Simulation summary

r2SCAN+rVV10 run on MnIr₃ intermetallic in I4/mmm, tetragonal, neutral interstitial B (Bᵢ), 32-atom cell, Ir-rich (remark: doubtful: it includes the strain energy of another functional's geometry) finished: formation energy = 1.0 eV
r2SCAN+SOC run on strontium indium iodide (SrIn₂I₄) in C2/m, monoclinic finished: formation energy = -1.2 eV per atom
MACE-MPA-0 (machine-learned potential) run on Ba6Zn2HgIn3 in Immm finished: shear modulus (Hill average) = 16.81 GPa, Young's modulus (Hill average) = 41.45 GPa, highest zone-centre vibration of the computed cell = 86.19 cm⁻¹, energy of mixing from Ba2ZnIn and Ba2HgIn in the Fm-3m structure = 0.907 meV/atom, Poisson's ratio (Hill average) = 0.233, longitudinal speed of sound in a polycrystal = 2.945 km/s
DFT-r2SCAN run on MgAs2O6 in P-31m, (11-20) surface, 4.8 Å film finished: surface energy = 1.3 J/m²
r2SCAN+SOC run on titanium niobium germanide (Ti₃NbGe₈) in C222, orthorhombic, vanadium on the Nb site, 1 in 4 (remark: doubtful: it includes the strain energy of another functional's geometry) finished: substitution energy = 0.7 eV
MACE-MPA-0 (machine-learned potential) run on magnesium scandium oxide (Mg₂Sc₆O) in Fm-3m, cubic, (1 1 1) face, 5.2 Å film finished: surface energy = 1.2 J/m²
HSE12s run on Cr3Si-type Mo₃Si, Cu on the Mo site (CuMo), 1 in 24 finished: density of states within about 0.4 eV of the Fermi level = 0.391 states/eV per atom
r2SCAN+D3(BJ) run on AlPSiS in P3m1, trigonal finished: formation energy = -0.6 eV per atom
DFT-HSE06 run on Ca₅Mg intermetallic in P4/mmm, tetragonal, neutral missing Mg atom (VMg), 24-atom cell, Ca-rich (remark: doubtful: it includes the strain energy of another functional's geometry) finished: formation energy = 0.6 eV
r2SCAN+rVV10 run on TiTaWRu intermetallic in P4mm, tetragonal, (1 1 0) face, 17.7 Å film finished: surface energy = 3.3 J/m²
SevenNet-l3i5 (machine-learned potential) run on TaV₃Mo₂Os₂ intermetallic in Pn-3m, cubic finished: formation energy = -0.3 eV per atom
DFT-PBEsol run on titanium niobium germanide (Ti₃Nb₂Ge₃) in P6₃/mcm, hexagonal, Hf on the Ti site (HfTi), 1 in 12 finished: substitution energy = -0.2 eV
DFT-HSE06 run on ZnAl4As4Se in R3m, (11-20) surface, 8.0 Å film finished: surface energy = 0.7 J/m²
DFT (LDA) run on LaY₃Zn₃Ga intermetallic in R3m, rhombohedral finished: computed band gap = 0.0 eV
PET-MAD-S 1.6 (machine-learned potential) run on Fr2NbBr6 in Fm-3m finished: formation energy = -1.7 eV per atom
DFT-r2SCAN run on Sr2Pd4P3Sb in P-4m2, neutral Sb interstitial, 30-atom cell finished: largest shift of a host atom = 3.072 Å
SevenNet-0 (machine-learned potential) run on MgCd2CuO4 in Cmmm finished: shear modulus (Hill average) = 45.10 GPa, Young's modulus (Hill average) = 121.7 GPa, highest zone-centre vibration of the computed cell = 495.0 cm⁻¹, Poisson's ratio (Hill average) = 0.349, longitudinal speed of sound in a polycrystal = 5.523 km/s, transverse speed of sound in a polycrystal = 2.658 km/s
DFT-r2SCAN run on Ca₂Ni intermetallic in P-1, triclinic finished: lattice constant a = 3.969 Å, lattice constant b = 6.010 Å, lattice constant c = 7.697 Å, density = 2.648 g/cm³, mean distance to the nearest neighbour = 2.708 Å, mean distance from Ca to its 3 nearest neighbours = 2.928 Å
PET-OMAD-S (machine-learned potential) run on Al₅P₂As₂Sb in Cm, monoclinic finished: volume = 23 Å³ per atom
HSE06@PBE run on ordered WS₁.₅Se₀.₅ in P2₁/m, monoclinic, two-dimensional (2D) nanosheet, 1 layer (remark: doubtful) finished: ionization potential = 5.9 eV
r2SCAN+rVV10 run on magnesium nickel silicide (MgNiSi) in Pnma, orthorhombic finished: formation energy = -0.4 eV per atom
DFT-r2SCAN run on Ti₄C₃O in Cmmm, orthorhombic, neutral missing O atom (VO), 32-atom cell finished: density of states within about 0.4 eV of the Fermi level = 0.301 states/eV per atom
DFT-r2SCAN run on Mg4CdZn3O8 in Pm, neutral Zn vacancy (site 3 of 3), 32-atom cell, from the pure elements finished: formation energy = 6.3 eV
DFT-r2SCAN run on Ag4Au4Al in Cm finished: density of states within about 0.4 eV of the Fermi level = 0.276 states/eV per atom, energy of mixing from Ag8Al and Au8Al in the I4/mmm structure = -59.90 meV/atom